Calculated properties

Within DFT (PBEsol), an open-type step running in the [112̄] direction on the (111) facet with titanium termination of TiN (space group Fm3̄m) (one-layer unreconstructed step of the (243) vicinal (terraces 8.9 Å), PBEsol second-ranked edge termination at midway chemical potentials, lowest-coordinated Ti has 2 neighbours, stoichiometric, for the 5-fold Ti atom, 2.53 Å neighbour cutoff) is found to have a z − z_bulk (z along the outward normal of the vicinal surface) of -0.04 angstrom, a mean signed deviation of bond lengths from their bulk values of -0.5 % and a centre of the occupied d band (εd − EF) of -3.19 eV.

Within DFT (r2SCAN), SrO(210) (space group Fm3̄m) (O atom 0.09 Å beneath the outermost atom of a relaxed 1×1 slab, Sr–O-terminated on both sides, thickness 16.2 Å, interlayer spacing 1.15 Å at the cleavage plane) (remark: may depend on the slab's thickness) is found to have a vertical shift from the bulk lattice site (positive towards the vacuum) of -0.16 angstrom, a magnitude of the lateral shift from the unrelaxed bulk position of 0.18 angstrom, a net Bader charge of -1.54 e and a d_min(O-Sr) of 2.36 angstrom.

Within DFT (r2SCAN), Ga₂O₃(111) (space group C2/m) (β-gallia-type structure, axes b < c < a, β = 104°, 17.9 Å slab, relaxed in the 1×1 cell, cut between atomic planes 1.16 Å apart, with O outermost on both sides, on one of the slab's two faces, for the Ga atom 0.82 Å below the outermost atom) (remark: a lower structure may be missing) is found to have a vertical shift from the bulk lattice site (positive towards the vacuum) of -0.08 angstrom, a magnitude of the lateral shift from the unrelaxed bulk position of 0.12 angstrom, a net Bader charge of 1.94 e and a d_min(Ga-O) of 1.805 angstrom.

RuAl(311) (space group Pm3̄m) (slab thickness 16.2 Å, surface cell 1×1, ions relaxed, plane spacing d = 0.45 Å at the cut, as-cut terminations Ru and Al, Ru side, Ru atom nearest the vacuum) was studied in DFT (r2SCAN) (remark: r2SCAN probably overstates the clean faces' magnetism), where its vertical shift from the bulk lattice site (positive towards the vacuum) equals -0.26 angstrom, its magnitude of the lateral shift from the unrelaxed bulk position equals 0.63 angstrom, its net Bader charge equals -0.71 e, its d_min(Ru-Al) equals 2.335 angstrom and its on-site magnetic moment m equals 0.02 Bohr magnetons.

Within DFT (r2SCAN), TaP(001) (space group I4₁md) (NbAs-type structure, 17.1 Å slab, relaxed in the 1×1 cell, cut between atomic planes 1.90 Å apart, with Ta outermost on one side and P on the other, on the side cut with Ta outermost, for the outermost P atom) (remark: r2SCAN probably overstates the clean faces' magnetism; the clean faces are a reconstruction, which may need heat to form) is found to have a vertical shift from the bulk lattice site (positive towards the vacuum) of 0.75 angstrom, a magnitude of the lateral shift from the unrelaxed bulk position of 1.66 angstrom, a net Bader charge of -1.17 e and a d_min(P-Ta) of 2.524 angstrom.

The step along [01-1] (that of faces tilted towards (111)) on the (211) surface of W (space group Im-3m) (unreconstructed, one layer high, from the vicinal (533) surface with terraces 14.6 Å wide, for the W atom with 10 neighbours within 3.28 Å) was studied in DFT (PBEsol), where its z − z_bulk (z along the outward normal of the vicinal surface) equals -0.06 angstrom, its mean signed deviation of bond lengths from their bulk values equals -1.5 % and its centre of the occupied d band (εd − EF) equals -2.58 eV.

Within DFT (PBEsol), the open ledge with line direction [112̄] on the (111)-oriented surface of Ni (space group Fm3̄m) (average over 9-fold coordinated Ni atoms (neighbors within 2.94 Å) on the stepped (354) surface with 9.8 Å wide terraces and unreconstructed single-layer steps) is found to have a z − z_bulk (z along the outward normal of the vicinal surface) of -0.03 angstrom, a mean signed deviation of bond lengths from their bulk values of -0.6 %, a centre of the occupied d band (εd − EF) of -1.82 eV and an on-site magnetic moment m of 0.68 Bohr magnetons.

Within DFT (r2SCAN), Rh(211) (space group Fm3̄m) (15.5 Å thick slab, relaxed (1×1) surface cell, cleaved between planes 0.78 Å apart, topmost Rh atom) (remark: r2SCAN probably overstates the clean faces' magnetism) is found to have a vertical shift from the bulk lattice site (positive towards the vacuum) of -0.14 angstrom, a magnitude of the lateral shift from the unrelaxed bulk position of 0.06 angstrom, a net Bader charge of -0.06 e and a shortest Rh-Rh interatomic distance of 2.588 angstrom.

Within DFT (r2SCAN), TaN(112̄0) (space group P6̄2m) (ε-phase structure, 15.6 Å slab, relaxed in the 1×1 cell, cut between atomic planes 1.58 Å apart, with N outermost on one side and Ta on the other, on the side cut with N outermost, for the Ta atom 0.65 Å below the outermost atom) (remark: may depend on the slab's thickness; r2SCAN probably overstates the clean faces' magnetism; the clean faces are a reconstruction, which may need heat to form) is found to have a vertical shift from the bulk lattice site (positive towards the vacuum) of -0.02 angstrom, a magnitude of the lateral shift from the unrelaxed bulk position of 0.04 angstrom, a net Bader charge of 2.19 e and a d_min(Ta-N) of 2.173 angstrom.

Within DFT (r2SCAN), the (211) surface of TiC (space group Fm-3m) (15.9 Å slab, relaxed in the 1×1 cell, a cut that shares one atomic plane's atoms between the two sides, with C outermost on one side and Ti on the other, on the side cut with Ti outermost, for the Ti atom 0.86 Å below the outermost atom) (remark: may depend on the slab's thickness; r2SCAN probably overstates the clean faces' magnetism; the clean faces are a reconstruction, which may need heat to form) is found to have a vertical shift from the bulk lattice site (positive towards the vacuum) of -0.14 angstrom, a magnitude of the lateral shift from the unrelaxed bulk position of 0.05 angstrom, a net Bader charge of 1.25 e, a d_min(Ti-C) of 2.016 angstrom and an on-site magnetic moment m of 0.54 Bohr magnetons.

The (100) surface of NiSi (space group Pnma) (MnP-type structure, axes b < a < c, 15.3 Å slab, relaxed in the 1×1 cell, cut between atomic planes 0.73 Å apart, with Si outermost on both sides, for the Ni atom 0.88 Å below the outermost atom) was studied in DFT (r2SCAN) (remark: may depend on the slab's thickness), where its vertical shift from the bulk lattice site (positive towards the vacuum) equals -0.02 angstrom, its magnitude of the lateral shift from the unrelaxed bulk position equals 0.05 angstrom, its net Bader charge equals -0.57 e and its d_min(Ni-Si) equals 2.277 angstrom.

Within DFT (r2SCAN), CoSi₂(211) (space group Fm3̄m) (fluorite (C1) structure, 16.3-Å slab relaxed in the (1×1) cell, d = 1.08 Å at the cut, Co and Si both outermost on each face, values for the outermost Si atom) is found to have a vertical shift from the bulk lattice site (positive towards the vacuum) of -0.22 angstrom, a magnitude of the lateral shift from the unrelaxed bulk position of 1.90 angstrom, a net Bader charge of 0.22 e and a shortest Si-Si interatomic distance of 2.306 angstrom.

SiO₂(011̄1) (space group P3₁21) (α-quartz structure, 16.7 Å slab, relaxed in the 1×1 cell, cut between atomic planes 0.94 Å apart, with O outermost on both sides, for the O atom 0.93 Å below the outermost atom) was studied in DFT (r2SCAN) (remark: the slab may have begun to change phase, so it may depend on the thickness; the clean faces are a reconstruction, which may need heat to form; may depend on the slab's thickness; the indices depend on the axes' setting, which may be turned 180° about c from the usual one), where its vertical shift from the bulk lattice site (positive towards the vacuum) equals -0.33 angstrom, its magnitude of the lateral shift from the unrelaxed bulk position equals 1.01 angstrom, its net Bader charge equals -1.63 e and its d_min(O-Si) equals 1.613 angstrom.

The ledge along [12̄10] characteristic of vicinal planes tilted towards (101̄0) from the (101̄1) face of Co (space group P6₃/mmc) (vicinal surface: (303̄2), unreconstructed, step height: one layer, terrace width: 12.5 Å, terrace termination: short d12, edge termination: lowest PBEsol energy, min. CN: 8 (Co), site average: Co atoms with CN 9, r_cut = 2.92 Å) was studied in DFT (PBEsol), where its z − z_bulk (z along the outward normal of the vicinal surface) equals -0.01 angstrom, its mean signed deviation of bond lengths from their bulk values equals -0.4 %, its centre of the occupied d band (εd − EF) equals -2.04 eV and its on-site magnetic moment m equals 1.71 Bohr magnetons.

Within DFT (PBEsol), the open ledge with line direction [11̄00] on the (0001)-oriented surface of Ti (space group P6₃/mmc) (average over 8-fold coordinated Ti atoms (neighbors within 3.41 Å) and both alternating single-layer steps on the unreconstructed stepped (1 1 2̄ 11) surface with 8.0 Å wide terraces) is found to have a z − z_bulk (z along the outward normal of the vicinal surface) of -0.21 angstrom, a mean signed deviation of bond lengths from their bulk values of -2.0 % and a centre of the occupied d band (εd − EF) of -1.06 eV.

Within DFT (r2SCAN), InP(100) (space group F4̄3m) (P atom 1.95 Å below the topmost atom on the P-terminated side of a relaxed 20.7 Å thick (1×1) slab, other side In-terminated, cleaved between planes 1.48 Å apart) (remark: the clean faces are a reconstruction, which may need heat to form; may depend on the slab's thickness) is found to have a vertical shift from the bulk lattice site (positive towards the vacuum) of 0.05 angstrom, a magnitude of the lateral shift from the unrelaxed bulk position of 0.52 angstrom, a net Bader charge of -0.70 e, a shortest P-P interatomic distance of 2.213 angstrom and an on-site magnetic moment m of 0.00 Bohr magnetons.

SiC(0001) (space group P6₃mc) (6H, 30.2 Å thick slab relaxed in a (1×1) supercell, cut in the 1.89 Å gap between atomic planes, Si outermost on one side and C on the other, C-terminated side, Si site 0.42 Å deeper than the outermost atom) was studied in DFT (r2SCAN) (remark: may depend on the slab's thickness), where its vertical shift from the bulk lattice site (positive towards the vacuum) equals 0.04 angstrom, its magnitude of the lateral shift from the unrelaxed bulk position equals 0.00 angstrom, its net Bader charge equals 2.80 e, its d_min(Si-C) equals 1.826 angstrom and its on-site magnetic moment m equals 0.05 Bohr magnetons.

The (100) surface of HfO2 (space group Pca21) (polar orthorhombic structure, axes b < c < a, 15.7 Å slab, relaxed in the 1×1 cell, cut between atomic planes 0.17 Å apart, with O outermost on both sides, for the Hf atom 1.11 Å below the outermost atom) was studied in DFT (r2SCAN) (remark: may depend on the slab's thickness; not fully relaxed), where its vertical shift from the bulk lattice site (positive towards the vacuum) equals 0.13 angstrom, its magnitude of the lateral shift from the unrelaxed bulk position equals 0.07 angstrom, its net Bader charge equals 2.60 e and its d_min(Hf-O) equals 1.998 angstrom.